Calculated properties

We ran PBEsol on interstitial sulfur atom at the 1/2⟨111⟩ screw dislocation in Ta [No. 229] (b = 1/2⟨111⟩, line direction ⟨111⟩, defect spacing of 8.5 Å along the line) and found that its distance from S to its nearest atom (at the core) is 2.34 Å, its Löwdin charge of S (at the core) is 0.25 e, its distance of its best site from the core's centre is 1.2 Å and its excess Voronoi volume of its best site in the clean core is 1.8 %.